Within HSE06, Cs₂H₂SeS (#6) (remark: doubtful: it includes the strain energy of another functional's geometry) is found to have a formation energy referenced to the P21/m phases of CsHS and CsHSe of 2.609 meV per atom.